DFT results

BPd₆Tl₂ (P4/mmm)
functional: r2SCAN meta-GGA
formation energy: -0.26 eV atom⁻¹

LaCdAl (C2/m)
functional: r2SCAN meta-GGA
formation energy: -0.47 eV atom⁻¹

Ti3P-type La3Ge (P42/n)
functional: r2SCAN meta-GGA
formation energy: -0.57 eV atom⁻¹

Co₃Si (P6₃/mmc)
functional: DFT (PBEsol)
formation energy: -0.35 eV atom⁻¹

CaCuO₈P₂Sr (Cm)
functional: r²SCAN+U
formation energy: -2.76 eV atom⁻¹

pyrochlore Sc2Si2O7 (Fd-3m)
functional: r2SCAN meta-GGA
formation energy: -3.37 eV atom⁻¹

scheelite-type BaMoO4 (I41/a)
functional: r²SCAN+U
formation energy: -2.67 eV atom⁻¹
experiment: formation enthalpy = -370 kcal/mol (298 K)

Cs₂H₆Pd (Fm3̄m)
functional: r²SCANh
formation energy: -0.30 eV atom⁻¹

ScPdGa (Pnma)
functional: r2SCAN meta-GGA
formation energy: -0.89 eV atom⁻¹

AlGe₆SiTi₄ (I4̄m2)
functional: r2SCAN meta-GGA
formation energy: -0.46 eV atom⁻¹

InNi₄Sb₁₂ (Im3̄)
functional: r2SCAN meta-GGA
formation energy: -0.10 eV atom⁻¹

BFeNb (P6̄2m)
functional: r2SCAN meta-GGA
formation energy: -0.51 eV atom⁻¹

Fe₃Si₈Tc (P4/mmm)
functional: r2SCAN meta-GGA
formation energy: -0.19 eV atom⁻¹

CoLiMnO₄ (Imma)
functional: r2SCAN meta-GGA
formation energy: -1.92 eV atom⁻¹

NiAs-type AsTi (P6₃/mmc)
functional: r²SCAN+rVV10
formation energy: -1.08 eV atom⁻¹

GeTc₂V (Fm3̄m)
functional: r2SCAN meta-GGA
formation energy: -0.37 eV atom⁻¹